Hf4NiPtSi6 (Fmm2); WC; calculated E$_{g}$: 0.0 eV
trigonal V$_{3}$CrAl$_{2}$C$_{2}$ (No. 156), (11-20) face, 4.3 Å film; hybrid DFT (HSE06); calculated E$_{g}$: 0.0 eV
orthorhombic LaAgZn$_{2}$ (No. 62), (100) face, 10.5 Å film; hybrid DFT (HSE06); calculated E$_{g}$: 0.0 eV
M-GdTaO$_{4}$, (010) face, 16.5 Å film; HSE12; calculated E$_{g}$: 5.7 eV
hexagonal MgNi$_{2}$In (No. 194), (10-10) face, 7.4 Å film; DFT (LDA); calculated E$_{g}$: 0.0 eV
Hf2As (P4/nmm); DFT (LDA); calculated E$_{g}$: 0.0 eV
rhombohedral CsPtF$_{6}$ (No. 166), (11-20) face, 4.0 Å film; DFT (r2SCAN); calculated E$_{g}$: 0.0 eV
monoclinic TiSe$_{3}$ (No. 11); rev-vdW-DF2; calculated E$_{g}$: 0.0 eV
tetragonal Na$_{2}$LiPSe$_{4}$ (No. 82); hybrid DFT (HSE06); calculated E$_{g}$: 2.4 eV
tetragonal PdAuIn$_{4}$ (No. 123); hybrid DFT (HSE06); calculated E$_{g}$: 0.0 eV
HfZr2Ag (P4/mmm); SCAN+rVV10; calculated E$_{g}$: 0.0 eV
tetragonal RhCo$_{2}$Ni (No. 99), (110) face, 3.6 Å film; hybrid DFT (HSE06); calculated E$_{g}$: 0.0 eV